Formula  Theory  Result
Ru (10-15) GB structure 2 with O_i at site 2  PET-MAD (a learned potential)  segregation energy per defect -1.69 eV; excess volume 0.409 Å
Σ5 (310) CSL boundary in Mo with S-for-Mo substitution at the large-volume site  r²SCAN  segregation energy per defect -2.44 eV; boundary energy -0.65 J/m²; excess volume 1.07 Å; specific resistance 1.244 fΩ m²
a Σ3(112) grain boundary in Cu with S in hole 1 and O in hole 2 and O for its tight atom  PET-MAD (a learned potential, grain ang: 15, relaxed ang: 10)  segregation energy per defect -0.56 eV; excess volume 2.08 Å
Σ27(115) Rh GB with P_i in cavity 1  r2SCAN (VASP, on a learned potential's structure, cutoff ev: 450, mesh ang: 32, semicore: True)  segregation energy per defect -1.75 eV; boundary energy -0.0700 J/m²
Cu Σ5(310) grain boundary (structure 2) with C at interstitial site 2 and S substituted at the tight site  PET-MAD (a learned potential)  segregation energy per defect -0.46 eV; boundary energy 0.55 J/m²; excess volume 1.38 Å
a Σ11(113) grain boundary in Cu with O in hole 1, in a 2-fold cell  r²SCAN  segregation energy per defect -0.66 eV; boundary energy -0.14 J/m²; excess volume 0.426 Å
Mo Σ13(320) GB (structure 2) with one C interstitial at site 2  r2SCAN (our DFT code, on a learned potential's structure, mesh ang: 32)  segregation energy per defect -2.54 eV
a (10-11) grain boundary in Ru with C in hole 1 and C in hole 3  r²SCAN  segregation energy per defect -0.45 eV; boundary energy -0.53 J/m²; excess volume 1.04 Å; specific resistance 0.979 fΩ m²
a Σ13(510) grain boundary in W with Si in hole 3  r2SCAN (VASP, on a learned potential's structure, cutoff ev: 450, mesh ang: 32, semicore: True)  segregation energy per defect 0.0600 eV; boundary energy 2.51 J/m²
Mo Σ3(111) grain boundary with a vacancy at the loose site  r2SCAN (VASP, on a learned potential's structure, coarse mesh)  segregation energy per defect -3.07 eV
a Σ3(111) grain boundary in Co with C for its tight atom, in a 4-fold cell  r²SCAN  segregation energy per defect 1.02 eV; boundary energy 0.92 J/m²; excess volume 0.526 Å
Ru (11-24) GB + N interstitial (site #2)  PET-MAD (a learned potential)  segregation energy per defect -0.84 eV; excess volume 0.493 Å
Σ = 19 (331) grain boundary in Rh with S inserted into cavity 1  r2SCAN (our DFT code, on a learned potential's structure, mesh ang: 20)  segregation energy per defect -1.42 eV; boundary energy -0.16 J/m²
carbon-decorated Σ11(113) boundary in copper (interstitial site no. 1, supercell of 2 base cells)  r2SCAN (VASP, on a learned potential's structure, cutoff ev: 450, mesh ang: 32)  segregation energy per defect -0.85 eV; boundary energy -0.28 J/m²
O-doped Ir Σ11(113) GB (interstitial site 1)  r2SCAN (our DFT code, on a learned potential's structure, grain ang: 15, mesh ang: 24, relaxed ang: 10)  segregation energy per defect -1.68 eV; boundary energy -1.56 J/m²
Co Σ3(111) with N_Co at the tight GB site (4× cell)  LDA (VASP)  segregation energy per defect 2.13 eV; boundary energy 1.58 J/m²
Si-doped Rh Σ11(113) GB (tight substitutional site)  r²SCAN  segregation energy per defect 0.0200 eV; boundary energy 0.52 J/m²; excess volume 1.13 Å; specific resistance 0.715 fΩ m²
2-fold supercell of the molybdenum Σ3(112) grain boundary containing interstitial oxygen at position 1  r2SCAN (VASP, on a learned potential's structure, cutoff ev: 450, mesh ang: 32, semicore: True)  segregation energy per defect -1.52 eV
Ru (10-13) GB + S interstitial (site #1)  PET-MAD (a learned potential)  segregation energy per defect -0.27 eV; boundary energy 0.43 J/m²; excess volume 0.461 Å
a Σ27(115) grain boundary in Ir, second form, with H for its tight atom  r2SCAN (our DFT code, on a learned potential's structure, mesh ang: 24)  segregation energy per defect -0.64 eV; boundary energy 1.36 J/m²
(11-22) grain boundary in ruthenium where C occupies void 1 and O occupies void 3  r2SCAN (our DFT code, on a learned potential's structure, grain ang: 15, mesh ang: 32, relaxed ang: 10)  segregation energy per defect -0.69 eV; boundary energy -0.13 J/m²
a (10-12) grain boundary in Ru with C in hole 3 and S for its tight atom  r²SCAN  segregation energy per defect -0.98 eV; boundary energy -0.82 J/m²; excess volume 0.988 Å; specific resistance 0.761 fΩ m²
a Σ5(310) grain boundary in Ir with Si in hole 1  r2SCAN (our DFT code, on a learned potential's structure, mesh ang: 32, spin orbit: True)  segregation energy per defect -1.08 eV
Σ5(310) GB in Cu with interstitial S at site 2  r²SCAN  segregation energy per defect -0.97 eV; boundary energy 0.199 J/m²; excess volume 1.04 Å; specific resistance 0.892 fΩ m²
W Σ9(114) GB + V_W (loose site)  r2SCAN (our DFT code, on a learned potential's structure, grain ang: 18, mesh ang: 40, relaxed ang: 12)  segregation energy per defect -3.44 eV
a Σ9(221) grain boundary in Ir with its roomy atom taken out  r2SCAN (our DFT code, on a learned potential's structure, grain ang: 15, mesh ang: 45, relaxed ang: 11)  segregation energy per defect -1.47 eV; boundary energy 1.50 J/m²
a Σ5(310) grain boundary in Cu, second form, with C in hole 2 and O for its roomy atom  PET-MAD (a learned potential)  segregation energy per defect -0.69 eV; boundary energy 0.18 J/m²; excess volume 0.995 Å
(11-23) GB in Ru (configuration 2) with the two Ru atoms at the expanded and compressed sites removed  r2SCAN (our DFT code, on a learned potential's structure, coarse mesh)  segregation energy per defect -1.61 eV; boundary energy 3.566 J/m²
a Σ9(221) grain boundary in Rh with H in hole 1 and S in hole 3 and H for its roomy atom and P for its tight atom  r2SCAN (VASP, on a learned potential's structure, cutoff ev: 450, mesh ang: 32, semicore: True)  segregation energy per defect -0.75 eV
a Σ5(310) grain boundary in W with S for its tight atom  r2SCAN (VASP, on a learned potential's structure, cutoff ev: 450, mesh ang: 32, semicore: True)  segregation energy per defect -3.20 eV; boundary energy -0.83 J/m²
Σ5(210) GB in Rh with interstitial C at site 1  r²SCAN  segregation energy per defect -0.33 eV; boundary energy 1.15 J/m²; excess volume 0.545 Å
a Σ3(112) grain boundary in W with F in hole 1 and Si in hole 3 and S for its tight atom, in a 3-fold cell  r2SCAN (our DFT code, on a learned potential's structure, coarse mesh)  segregation energy per defect -0.16 eV